DFT results

SiGe3O8 (P21212)
functional: LAK
remark: doubtful: it includes the strain energy of another functional's geometry
excess enthalpy over a mechanical mixture of P212121 SiO2 and P212121 GeO2: 11.90 meV per atom

ordered Si0.75Ge0.25O2 (P21212, orthorhombic)
functional: LAK
remark: doubtful: it includes the strain energy of another functional's geometry
excess enthalpy over a mechanical mixture of P212121 SiO2 and P212121 GeO2: 12.16 meV per atom